First-principles data

formula, space group, system, theory, theoretical band-gap energy [eV]
TaRu5, "P4/mmm, No. 123", lattice fixed to that of TaCu5, r2SCAN meta-GGA, 0.00